PBE predicts that beta-Ge3N4 (0001) (7.8 Å film) has an ionization potential of 5.94 eV.

LDA predicts that Pt_Fe in CdFe2O4 (space group I4_1/amd) (1 in 8) (remark: doubtful: the moment doesn't fit the electron count, so bands are partly filled on this k-mesh) has a net spin moment of the cell of 4.871 μB and a largest spin moment on one atom of 3.707 μB.

r2SCAN gives neutral V_Si (10-fold site) in Si3Ta5 (space group Fmmm) (32-atom cell) a density of states within about 0.4 eV of the Fermi level of 0.319 states/eV per atom.

PBE gives AlO6ScY2 (space group R-3) a volume of 11.6 Å³ per atom.

Experiment gives bulk SZn (2H, P63mc) a band gap of 3.91 eV (2 K, gap at Gamma). HSE06@PBE gives wurtzite SZn (10-10) (6.7 Å film) a computed smallest direct gap of 3.464 eV.

PBEsol predicts that BrO3Rb (space group R3m) has a volume of 17.8 Å³ per atom.

PBE gives neutral V_Al (site 5 of 5) in ordered AlP0.2As0.8 (space group R3m) (30-atom cell) (remark: doubtful: the moment doesn't fit the electron count, so bands are partly filled on this k-mesh) a net spin moment of the cell of 0.688 μB and a largest spin moment on one atom of 0.170 μB.

PET-OMAD-S (machine-learned potential) gives Al4Ti (space group R-3m) an energy of formation of -0.11 eV per atom.

In experiments on Te (P3121), the work function is 4.8 eV (photoelectric). TPSS predicts that the (10-11) surface of trigonal Te (space group P3121) (8.4 Å film) has a work function of 5.23 eV.

PBE gives Ge3N8SiZn4 (space group P1) a static permittivity of 10.4.

HSE06@PBE gives Al2GaInS6 (space group Cm) a computed band gap of 2.48 eV.

r2SCAN predicts that S_Te in cubic Rb2Te (1 in 8) has a lattice constant a of 8.461 Å, a mean distance from the doped site to its 8 nearest neighbours of 3.501 Å and a change in volume per atom of -3.254 %.

HSE06 gives CrCsS2 (11-20) (space group R-3m) (3.7 Å film) a net moment of 0.75 μB per atom.

r2SCAN gives Zn substituting for Ga (site 1 of 5) in Ga5AlPAs5 (space group Pm) (1 in 10) (remark: doubtful: it includes the strain energy of another functional's geometry) a substitution energy of 0.84 eV.

PBE predicts that Si4VW (100) (space group C2/m) (3.9 Å film) has a computed band gap of 0.00 eV.

LDA gives neutral Br_i in BeBr2 (space group P3_121) (27-atom cell, Be-rich) (remark: doubtful: it includes the strain energy of another functional's geometry) a defect formation energy of 2.33 eV.

PBE gives Br substituting for Se in GeSiS2Se2 (space group P1) (1 in 12) a lattice constant a of 5.743 Å, a lattice constant b of 6.112 Å, a lattice constant c of 6.185 Å, a mean distance from the doped site to its 2 nearest neighbours of 2.631 Å and a change in volume per atom of 2.411 %.

In the lab, Ga2O3 (β) shows an electron affinity of 4 eV (bulk). revPBE gives corundum-type Ga2O3 (0001) (9.0 Å film) an electron affinity of 3.79 eV.

PBE gives CoFe2Ni (110) (space group P4/mmm) (6.2 Å film) a work function of 4.77 eV.

LDA predicts that a sheet of BiSbSe2Te (space group P2/m) (2 layers) has an electron affinity of 4.91 eV.

PBEsol gives N_C in C2FTi3 (space group P-4m2) (12.5% N) a density of states within about 0.4 eV of the Fermi level of 0.711 states/eV per atom.

PBEsol predicts that neutral V_Ge (next to 2 Si and 2 Sn) in ordered Sn0.125Si0.375Ge0.5 (space group Pmm2) (32-atom cell, from the pure elements) has a defect formation energy of 1.94 eV.

PET-OMat-S (machine-learned potential) gives ordered CdTe0.25Se0.75 (space group P6_3mc) an energy of formation of -0.58 eV per atom.

PBEsol gives Sb_Te (site 2 of 3) in Cd3HgSTe3 (space group Pm) (1 in 12) a lattice constant a of 7.392 Å, a lattice constant b of 4.452 Å, a lattice constant c of 7.719 Å, a mean distance from the doped site to its 4 nearest neighbours of 2.743 Å and a change in volume per atom of -0.256 %.